formula & space group & case & functional & result \\
\hline
Y2Ag2ZnHgGa4 & C222 & - & PBEsol & bulk elastic modulus 91 GPa \\
AuPd4 & I4/mmm & - & HSE06 & formation enthalpy 0.0 eV atom⁻¹ \\
NaIrSe2 & R3m & - & PBEsol & Debye temperature from elastic wave velocities 209.9 K \\
chalcopyrite AgAlS2 & - & under uniaxial strain of +2% in the [001] direction, other dimensions fixed & r2SCAN & ⟨dNN⟩ 2.349 Å; minimum first-shell coordination distance d_min of S 2.271 Å; maximum distance from S to its first-shell neighbors 2.583 Å \\
InAl4Sb2P3 & Cm & - & PBEsol & calculated band-gap energy 0.7 eV \\
In2Ga5AlAs8 & P3m1 & - & HISS+SOC & calculated band-gap energy 0.9 eV \\
zincblende CoN & - & -4.5% uniaxial strain parallel to [110] & PBEsol+DMFT & largest local d moment surviving at long times in the paramagnet 0.274 μ_B; largest unscreened (instantaneous) d-shell local moment 1.633 μ_B; QP mass enhancement 1.443 \\
Ge2Si3 & P63/mmc & - & PET-OMat-S (machine-learned potential) & lowest zone-center optical phonon frequency (negative if imaginary) -68.52 1/cm \\